zinc-blende Si$_{0.5}$Ge$_{0.5}$, gold substituting for silicon (Au$_{\mathrm{Si}}$), an ordered alloy, charge 0, spin 1/2, about Cs symmetry, nucleus: Si with 4 Ge at 2.38 to 2.41 Å, 2.38 Å from the atom with the most spin, mean of 2 alike by HSE (remark: not the lowest state that a search found; the ground state is unsure; sensitive to the k-mesh) => net spin on the atom (in its Voronoi cell) 0.039 electrons, net s spin on the atom (in its PAW sphere) 0.002 electrons, net p spin on the atom (in its PAW sphere) 0.011 electrons, net d spin on the atom (in its PAW sphere) 0.003 electrons